First-principles data

* trigonal TlCsTe(112̄0) (space group P3m1), 12.4 Å thick film: HSE06 surface energy 0.12 J/m^2
* La3Ni7Cu2 (space group C2/m), (100) surface, 8.2 Å film: LDA (remark: doubtful: it includes the strain energy of another functional's geometry) surface energy 1.65 J/m^2